DFT results

Within DFT (r2SCAN), Mg3ZnO4 [Cmmm, orthorhombic] is found to have a highest phonon frequency of 686 cm-1, a highest longitudinal phonon frequency at gamma of 686 cm-1, a mean phonon frequency of 368 cm-1, a Debye temperature of the mean phonon frequency of 706 K, a widest phonon gap of 0 cm-1 and a zero point energy of 68.4 meV/atom.
LaTa(PO4)2(SO4) [Cc] was studied in DFT (r2SCAN), where its highest phonon frequency equals 1311 cm-1, its mean phonon frequency equals 488 cm-1, its Debye temperature of the mean phonon frequency equals 936 K, its widest phonon gap equals 175 cm-1, its zero point energy equals 90.8 meV/atom and its isochoric specific heat at 298 K equals 0.458 J/(g K).
Within DFT (r2SCAN), NaGeTaO5 [C2/c, monoclinic] is found to have a highest phonon frequency of 962 cm-1, a mean phonon frequency of 368 cm-1, a Debye temperature of the mean phonon frequency of 706 K, a widest phonon gap of 80 cm-1, a zero point energy of 68.4 meV/atom and an isochoric specific heat at 298 K of 0.422 J/(g K).
Within r2SCAN+U, RbW3Cl9 [P-3] is found to have a highest phonon frequency of 334 cm-1, a mean phonon frequency of 174 cm-1, a Debye temperature of the mean phonon frequency of 333 K, a widest phonon gap of 94 cm-1, a zero point energy of 32.3 meV/atom and an isochoric specific heat at 298 K of 0.315 J/(g K).